Within SCAN0, half-Heusler LiMgP is found to have a computed direct band gap of 4.375 eV.